Computed values

When MoNbSe₄ (space group No. 187) is calculated with optB88-vdW, the near-Fermi-level density of states (DOS, window half-width ≈ 0.4 eV) is 0.400 states/eV per atom.
When an iron-on-indium substitution in B2 PdIn (1 in every 16 substituted) is calculated with r²SCAN, the near-Fermi-level density of states (DOS, window half-width ≈ 0.4 eV) is 0.373 states/eV per atom, the spin polarisation in the vicinity of the Fermi level is -15.86 %, the total magnetic moment per cell is 3.403 Bohr magnetons and the maximum spin magnetic moment on a single atom is 3.372 Bohr magnetons.
When CaCu5-type YCo₅ is calculated with PBE, the near-Fermi-level density of states (DOS, window half-width ≈ 0.4 eV) is 1.427 states/eV per atom, the spin polarisation in the vicinity of the Fermi level is -67.67 % and the maximum spin magnetic moment on a single atom is 1.473 Bohr magnetons. Experiment gives YCo5 (P6/mmm) an ordered moment of 1.74 μB (CaCu5 type, for Co, neutron diffraction).
We ran r²SCAN on Ta₂VN₃ (space group No. 143) and found that its near-Fermi-level density of states (DOS, window half-width ≈ 0.4 eV) is 0.167 states/eV per atom.
We ran RPBE on a gold-on-copper substitution (site 1 of 3) in AgCu₅Sn₂ (space group No. 38) (doped with 5% gold) and found that its near-Fermi-level density of states (DOS, window half-width ≈ 0.4 eV) is 0.252 states/eV per atom.
When a lead-on-platinum substitution in PtNiCuAl₃ (space group No. 160) (doped with 14.3% lead) is calculated with PBEsol, the near-Fermi-level density of states (DOS, window half-width ≈ 0.4 eV) is 0.498 states/eV per atom.
We ran PBEsol on a neutral Li vacancy (next to 4 Ag and 4 Li) in Li2AgAl (space group F-43m) (32-atom cell) and found that its near-Fermi-level density of states (DOS, window half-width ≈ 0.4 eV) is 0.341 states/eV per atom.
We ran PBEsol on a nickel-on-platinum substitution in NiAs-type PtSn (space group No. 194) (1 in every 16 substituted) and found that its near-Fermi-level density of states (DOS, window half-width ≈ 0.4 eV) is 0.354 states/eV per atom.
We ran PBE on neutral zirconium on the titanium site in HfZrTiN₃ (space group No. 156) (cell size N_atoms = 24) and found that its near-Fermi-level density of states (DOS, window half-width ≈ 0.4 eV) is 0.326 states/eV per atom.
We ran PBE on a neutral missing platinum atom in PtPdSi₂ (space group No. 26) ((001) biaxial strain ε = -2% (indexed on the ordered crystal's axes), 32 atoms per cell) and found that its near-Fermi-level density of states (DOS, window half-width ≈ 0.4 eV) is 0.248 states/eV per atom.
When a neutral missing carbon atom (site 3 of 6) in Ti₂Ta₂NbVC₆ (space group No. 38) (cell size N_atoms = 24) is calculated with PBEsol (remark: doubtful: it relaxed to a cell whose proportions differ from the given one's by over 8%), the near-Fermi-level density of states (DOS, window half-width ≈ 0.4 eV) is 0.370 states/eV per atom.
When FeCo2O4 (space group Imma) is calculated with WC, the near-Fermi-level density of states (DOS, window half-width ≈ 0.4 eV) is 0.717 states/eV per atom, the spin polarisation in the vicinity of the Fermi level is -75.88 % and the maximum spin magnetic moment on a single atom is 2.250 Bohr magnetons.